First-principles data

Al(CH₃CH(CH₂)CH₃)Cl₂/NiAl(100) (Al-terminated); detailed balance with unit sticking on rev-vdW-DF2 (remark: this method missed its lab check on binding energies); log10 of the rate constant for desorption in s⁻¹ at 200 °C -10.0; log10 of the rate constant for desorption in s⁻¹ at 300 °C -5.2; log10 of the rate constant for desorption in s⁻¹ at 400 °C -1.8
I* on Ru(0001) with 9.8 pre-adsorbed CO* per nm², 1.02 nm² cell; rev-vdW-DF2; net Bader charge of the adsorbate 0.04 e; adsorption-induced work function change -0.38 eV; highest unscaled harmonic adsorbate frequency ω_max 138 cm^-1
a-In-Ga-O (cation ratio In:Ga = 1:5), defect-free; r2SCAN with semicore states (remark: such values missed their lab check; a learned potential made the glass); gallium-71 mean absolute C_Q (max of 8 quenched samples) 20.2 MHz; 1σ dispersion of the mean absolute C_Q(⁷¹Ga) over 8 quenched samples 1.0 MHz
reaction AlH3(N(CH3)3)* → AlH2(N(CH3)3)* + H* on Al-terminated Al3Ti(110) precovered with 10.0 Cl per nm², 1.4 nm² cell; harmonic transition-state theory on r2SCAN+rVV10//rev-vdW-DF2 (remark: the same calculation in rev-vdW-DF2 missed its lab check on clean surfaces' barriers; the surface itself rearranges; an adsorbed state may be short-lived; it may split as it lands; the layer has a lower arrangement that the search missed; the layer rearranges into a higher form than its reference, and a lower one may exist; may include a further rebuilding of the surface; no saddle, and the path may rise further; may be too fast, as any rise to the separated fragments isn't counted); decadic logarithm of the forward rate coefficient in s⁻¹ at 200 °C 4.3; decadic logarithm of the forward rate coefficient in s⁻¹ at 300 °C 5.8; decadic logarithm of the forward rate coefficient in s⁻¹ at 400 °C 6.9
protonolysis reaction HfF₄(g) + PH₃(g) → Hf(PH₂)F₃(g) + HF(g); transition-state theory with Eckart tunneling on ωB97M-V//ωB97X-D3(BJ) (remark: this method missed its lab check on rates); log10 of the per-collision reaction probability at 100 °C in the high-pressure limit -23.4; log10 of the per-collision reaction probability at 200 °C in the high-pressure limit -19.2; log10 of the per-collision reaction probability at 300 °C in the high-pressure limit -16.5; log10 of the per-collision reaction probability at 400 °C in the high-pressure limit -14.5
non-defect Hf-O bond near the interface of a-SiO₂ covered by a-HfO₂, 0.9 Å into the amorphous HfO2 from interface 2, total charge 0, reaction: Hf-O + H2 → Hf-H + H-O; r2SCAN (remark: one path at one site in one model; the bonds that change differ from those named; not checked against measurements); IS energy referenced to the separated reactants, neutral site and gas-phase H₂ 0.45 eV; apparent activation energy relative to the separated neutral site and gas-phase H₂ 1.84 eV; final-state energy relative to the isolated neutral site and gas-phase H₂ 1.26 eV
ZrSi₂ (zirconium silicide) (space group No. 63), unsupported (010) film with a thickness of 4.71 nm, made, 31 atomic layers, both faces Si-terminated and cut 2.14 Å above the next Zr layer; PBEsol on rescaled r2SCAN geometries; Fermi-level DOS per atom 0.310 states/(eV atom)
rutile GeO₂, substitutional Si on the Ge site paired with a vacant O site, charge +1, spin 1/2, about C2v symmetry, nucleus: Ge with 5 O at 1.83 to 1.90 Å, with the most spin, mean of 2 alike; HSE06 (remark: this charge is never the stable one; the isotropic part lacks core polarization); isotropic ⁷³Ge hyperfine constant -212 MHz; ⁷³Ge anisotropic hf coupling A_aniso (A∥ = A_iso + 2A_aniso) -7.13 MHz
CoSi₂(111) with an Si-Co-Si surface trilayer, originally bare, with an adsorbed S density of 8.2 atoms nm⁻², 1.10 nm² cell; r2SCAN+rVV10 (remark: a rebuilt layer, which a real surface needn't reach; from a provisional projection); mean S-Si ICOHP for added sulfur bonded to 2 Si -6.04 eV; mean ICOBI per S–Si bond, added S with 2 Si neighbors 0.87
the reaction SiHI* → SiI* + H* on Si/Ti-terminated Ti5Si3(0001); harmonic transition-state theory on r2SCAN+rVV10//rev-vdW-DF2 (remark: the same calculation in rev-vdW-DF2 missed its lab check on barriers; run without spin, with rev-vdW-DF2's change with spin added; the program warned about an electronic state); decadic logarithm of the forward rate coefficient in s⁻¹ at 200 °C 3.2; decadic logarithm of the forward rate coefficient in s⁻¹ at 300 °C 5.0; decadic logarithm of the forward rate coefficient in s⁻¹ at 400 °C 6.3; log10 kb (s⁻¹ per site, unit coverages) at 300 °C -0.5
gaseous Se(NEtMe)(OH), name: (ethylmethylamido)(hydroxo)selenium; binary-encounter-Bethe (BEB) theory on G0W0 levels//ωB97X-D3(BJ) (remark: not checked against measurements); electron energy at the ionization cross section maximum 73 eV
a single Mn adatom at a B step (with a triangular microfacet) of Os(0001); transition-state theory on r2SCAN+rVV10 (remark: this method missed its lab check on barriers); single-path rate of adatom descent at the step via the hopping mechanism at 25 °C 850 s⁻¹; single-path rate of adatom descent at the step via the hopping mechanism at 100 °C 68000 s⁻¹; single-path rate of adatom descent at the step via the hopping mechanism at 250 °C 1e+07 s⁻¹; single-path rate of adatom descent at the step via the hopping mechanism at 400 °C 1.6e+08 s⁻¹
an extra Ir atom in amorphous La2Hf2O7, charge +1, Fermi level at mid-gap, mean over cells' lowest sites; HSE06 on r2SCAN geometries (remark: not checked against measurements; a learned potential made the glass); solution energy referenced to the isolated Ir atom -4.14 eV
an α-In2Se3-type monolayer of In2Se3, at +4% biaxial strain, in a form with both metals fourfold, on the polar form's lattice; r2SCAN (remark: not checked against measurements); ΔE_tot w.r.t. the polar polymorph 130.88 meV per 5-atom cell
short-circuited metal-insulator-metal stack of Ir(110), monoclinic P21/c ZrO₂(001) and Ir(110), 8 cation planes thick, clamped to the polar phase's lattice, twofold axis a along the polar phase's long axis, fcc Ir strained to fit the film, abrupt single-domain model; RPBE on r2SCAN+rVV10 geometries (remark: not checked against measurements); change in the capacitor's total energy on going from the polar film to this phase -99 meV per formula unit; interface-and-field contribution to the energy relative to the polar capacitor -0.28 J m⁻²
hydroxyl-free, siloxane-reconstructed α-quartz SiO₂(0001) surface, C atom (in C9H24HfN3; bonded to 3 H and N; one of 3 alike) of the adsorbed product of the step Hf(NEtMe)4 → Hf(NEtMe)3* + NEtMe*, coverage 0.70 per nm²; HSE06 ΔSCF on r2SCAN+rVV10 geometries (remark: not checked against measurements; the product may have lower forms); C 1s core-level shift (CLS) vs. C bonded to 3 H and N in gas-phase TEMAH, averaged over 4 such atoms 0.33 eV